We ran r2SCAN+U on FeMnO12P3Ti in R3c, No. 161 and found that its average Mn Bader charge is 1.64 e, its average Fe Bader charge is 2.07 e, its average Ti Bader charge is 2.49 e, its average P Bader charge is 3.91 e and its average O Bader charge is -1.49 e.
When BaLa5S6 in C2/m is calculated with r2SCAN+rVV10, the average Ba Bader charge is 1.24 e, the average La Bader charge is 1.61 e and the average S Bader charge is -1.55 e.
When BLaO5Si in P3121, No. 152 is calculated with DFT-r2SCAN, the average La Bader charge is 2.30 e, the average Si Bader charge is 3.31 e, the average B Bader charge is 2.44 e and the average O Bader charge is -1.61 e.
When Mg4In7Ga in P-1 is calculated with DFT-r2SCAN, the average Mg Bader charge is 1.41 e, the average In Bader charge is -0.72 e and the average Ga Bader charge is -0.62 e.
We ran r2SCAN+U on AcAlNpO6 in P312 and found that its average Al Bader charge is 2.59 e, its average Ac Bader charge is 2.41 e, its average Np Bader charge is 2.81 e and its average O Bader charge is -1.30 e.
We ran DFT-r2SCAN on Hf5Ru6Sn in Immm, No. 71 and found that its average Hf Bader charge is 1.62 e, its average Ru Bader charge is -1.40 e and its average Sn Bader charge is 0.26 e.
We ran r2SCAN+rVV10 on C6H6AgBF4N4 in Pc, No. 7 and found that its average Ag Bader charge is 0.63 e, its average B Bader charge is 2.52 e, its average C Bader charge is 0.33 e, its average N Bader charge is -0.81 e, its average H Bader charge is 0.26 e and its average F Bader charge is -0.87 e.
We ran DFT-r2SCAN on AuSc3Si3 in Pnma, No. 62 and found that its average Sc Bader charge is 1.50 e, its average Au Bader charge is -1.49 e and its average Si Bader charge is -1.00 e.
We ran DFT-r2SCAN on Ca5AuSi2 in I4/mcm and found that its average Ca Bader charge is 1.29 e, its average Au Bader charge is -2.58 e and its average Si Bader charge is -1.93 e.
We ran DFT-r2SCAN on Co5Fe7Y in Imm2, No. 44 and found that its average Y Bader charge is 1.68 e, its average Fe Bader charge is 0.05 e and its average Co Bader charge is -0.40 e.
We ran DFT-r2SCAN on PdSi3Y in I4mm, No. 107 and found that its average Y Bader charge is 1.76 e, its average Pd Bader charge is -1.41 e and its average Si Bader charge is -0.12 e.
We ran r2SCAN+rVV10 on Ca3GeSe4 in Pmm2 and found that its average Ca Bader charge is 1.49 e, its average Ge Bader charge is 0.73 e and its average Se Bader charge is -1.30 e.
We ran DFT-r2SCAN on boron trisulfide (B2S3) in Cc, No. 9 and found that its average B Bader charge is 1.61 e and its average S Bader charge is -1.07 e.
We ran DFT-r2SCAN on TiMnFeSn in F-43m and found that its average Ti Bader charge is 1.07 e, its average Mn Bader charge is -0.04 e, its average Fe Bader charge is -0.38 e and its average Sn Bader charge is -0.65 e.
When Cs2MoO2S2 in P21/c, No. 14 is calculated with r2SCAN+rVV10, the average Cs Bader charge is 0.85 e, the average Mo Bader charge is 2.19 e, the average O Bader charge is -1.01 e and the average S Bader charge is -0.94 e.
We ran DFT-r2SCAN on MgZn in Pnma, No. 62 and found that its average Mg Bader charge is 1.50 e and its average Zn Bader charge is -1.50 e.